compound & system & method & remark & N(EF) in cation plane 1 [per eV per cation] & N(EF) in cation plane 2 [per eV per cation] & N(EF) in cation plane 3 [per eV per cation] & N(EF) in cation plane 4 [per eV per cation] & N(EF) in cation plane 5 [per eV per cation] & N(EF) in cation plane 6 [per eV per cation] \\
\hline
orthorhombic (Pca2_1) Hf0.5Zr0.5O2(001) ferroelectric capacitor with Mo(110) electrodes at zero bias & 8 cation planes thick, ordered alloy, bcc Mo strained to fit the film, abrupt single-domain model, polarization counted from cubic fluorite, with 1/2 O added for each outermost cation at its top interface, polarized away from the top interface, planes counted from the interface that the polarization points away from & r2SCAN+rVV10 & not checked against measurements & 0.058 & 0.0035 & 0.00025 & 2e-05 & 5.4e-05 & 0.00071 \\
a shorted capacitor of tetragonal (P4mm) PbTiO3 (001) between Pt(001) electrodes & 17 cation planes thick, ending in PbO, fcc Pt strained to fit the film, single domain, with Ba in place of all the outermost cations at its top interface, polarized toward the top interface, planes counted from the interface that the polarization points away from & r2SCAN+rVV10 & not checked against measurements & 0.11 & 0.038 & 0.0047 & 0.0021 & 0.00012 & 0.00011 \\
tetragonal (P4mm) BaTiO3(001) sandwiched between SrO-terminated SrRuO3(001) electrodes under short-circuit conditions & monodomain ferroelectric of 17 cation planes with TiO2 terminations, biaxially strained by -2.2%, cubic-perovskite-type SrRuO3 epitaxially strained to it, atomically sharp interfaces, planes counted from the interface with negative bound polarization charge & r2SCAN+rVV10 & not checked against measurements & 0.0091 & 0.00084 & 6.8e-05 & 4.8e-06 & 1.5e-06 & 6.8e-08 \\
a shorted capacitor of wurtzite Al0.67Sc0.33N (0001) between Al(111) electrodes & 8 cation planes thick, ordered alloy with zigzag chains of the rarer cation, fcc Al strained to fit the film, abrupt single-domain model, with 1/3 O added for each outermost cation at its top interface, polarized toward the top interface, planes counted from the interface that the polarization points away from & r2SCAN+rVV10 & not checked against measurements; an electrode reconstructed & 0.024 & 0.0028 & 0.00051 & 0.00010 & 0.00016 & 0.00081 \\
TiB2/o-HfO2/TiB2 stack in short circuit ((001)-oriented Pca2_1 film, B-terminated (0001) electrodes) & film thickness 8 cation planes, AlB2-type TiB2 electrodes strained to the film, sharp interfaces, single domain, cubic fluorite reference for P, plane index increasing in the direction of P & r2SCAN+rVV10 & not checked against measurements & 0.053 & 0.0023 & 0.00012 & 1e-05 & 2.3e-05 & 0.00029 \\
WZ AlN(0001) between B-terminated TiB2(0001) plates with no voltage across them & 8 cation layers in the film, TiB2 (AlB2 prototype) strained to the film's in-plane lattice, sharp-interface monodomain model, layers indexed from tail to head of P & r2SCAN+rVV10 & not checked against measurements & 0.0018 & 0.00011 & 1.1e-05 & 2.7e-06 & 7.8e-06 & 6.8e-05 \\
IrAl(110)/Pca2_1-HfO2(001)/IrAl(110) heterostructure under short-circuit boundary conditions & film thickness 8 cation planes, CsCl-type IrAl electrodes strained to the film, sharp interfaces, single domain, cubic fluorite reference for P, plane index increasing in the direction of P & r2SCAN+rVV10 & not checked against measurements & 0.051 & 0.0017 & 0.00015 & 8.1e-06 & 2.1e-05 & 0.00026 \\
a shorted capacitor of wurtzite Al0.67Sc0.33N (0001) between C-ended TiC(111) electrodes & 8 cation planes thick, ordered alloy with zigzag chains of the rarer cation, rock-salt TiC strained to fit the film, single domain, planes counted from the interface that the polarization points away from & r2SCAN+rVV10 & not checked against measurements; the electrode is strained by up to 7.1%; an electrode reconstructed; an interface reacted & 0.017 & 0.0013 & 0.00040 & 7.7e-05 & 0.00011 & 0.00040 \\